Calculated properties

We ran r2SCAN meta-GGA on Ti₂Nb₂Co (I4/mmm) and found that its plasma frequency ωp is 4.28 eV, its √⟨v_F²⟩ is 3.56 ×10⁵ m/s, its ρ·λ is 10.4 ×10⁻¹⁶ Ω m², its minimum plasma frequency is 2.36 eV, its ħω_p (max) is 4.98 eV and its resistivity–mean free path product along the best axis is 7.75 ×10⁻¹⁶ Ω m². We ran r²SCAN shifted to the HSE06 gap + SOC on RbPo (Pbam) and found that its threshold energy for direct absorption of 10 per micrometer is 1.43 eV and its ideal solar cell efficiency η (thickness L = 0.5 μm, direct absorption) is 25.3 %. When CuSeO₃ (P2₁/m) is calculated with r²SCAN+U+rVV10, the mean Cu spin magnetic moment including the spin polarization it induces is 1 μB. When K₂Sc₂USe₆ (C2/m) is calculated with r²SCAN+rVV10, the average Bader volume per K atom is 22.0 Å³, the average Bader volume per Sc atom is 10.9 Å³, the average Bader volume per U atom is 20.5 Å³ and the average Bader volume per Se atom is 37.5 Å³. When Au6AlBi (P4/mmm) is calculated with r2SCAN meta-GGA, the optical absorption per unit volume of a small spherical particle in water between 400 and 700 nm is 17 μm²/μm³ and the optical absorption per unit volume of a small spherical particle in water between 700 and 1350 nm is 2.9 μm²/μm³. We ran r2SCAN meta-GGA on Ca₂Pt₂Cu (Immm) and found that its wavelength of the dip in R(λ) is 420 nm and its reflectivity at the dip is 42 %. We ran r²SCAN+rVV10 on CsAg₃HfS₄ (P4̄3m) and found that its V/N is 29.0 Å³/atom. When Mg4ZnGa2 (R-3m) is calculated with r2SCAN meta-GGA, the stiffness coefficient c11 is 82.1 GPa, the stiffness coefficient c12 is 43.8 GPa, the stiffness coefficient c13 is 25.9 GPa, the stiffness coefficient c33 is 90.9 GPa, the stiffness coefficient c44 is 19.2 GPa and the stiffness coefficient c14 is -14.6 GPa. We ran r2SCAN meta-GGA on Sr₂MgPd₄Al₃ (P4̄m2) and found that its interband imaginary permittivity ε″ at 0.5 eV is 90, its interband imaginary permittivity ε″ at 0.75 eV is 45, its interband imaginary permittivity ε″ at 1 eV is 39, its interband imaginary permittivity ε″ at 1.25 eV is 27, its interband imaginary permittivity ε″ at 1.5 eV is 18 and its interband imaginary permittivity ε″ at 2 eV is 9.7. We ran r²SCAN+U on Sr2Cu(BO3)2 (C2/m) and found that its formation energy from the elements is -2.70 eV atom⁻¹. We ran r²SCAN+rVV10 on Cs₂PuBr₅Cl (I4mm) and found that its V/N is 35.8 Å³/atom. We ran r2SCAN meta-GGA on Mg₅Ag₆Al (Immm) and found that its product of resistivity and electron mean free path along the least favourable axis is 12.6 ×10⁻¹⁶ Ω m². We ran r²SCAN+rVV10 on C₆H₁₆F₂N₂O₆SU (P1̄) and found that its mean net atomic charge of F from Bader analysis is -0.76 e. We ran HSE06 hybrid DFT on Na₃AlAs₂ (Ibam) and found that its theoretical energy band gap is 1.64 eV. We ran r2SCAN meta-GGA on Sc4GeS3 (I4/mmm) and found that its S 3p electron count per atom (filled states) is 4.8 and its occupied S 3p band centre relative to EF is -5.35 eV. When pectolite (NaCa₂Si₃O₈(OH)) is calculated with r2SCAN meta-GGA, the mean net atomic charge of Na from Bader analysis is 0.89 e, the mean net atomic charge of Ca from Bader analysis is 1.63 e, the mean net atomic charge of H from Bader analysis is 0.65 e, the mean net atomic charge of Si from Bader analysis is 3.32 e and the mean net atomic charge of O from Bader analysis is -1.64 e.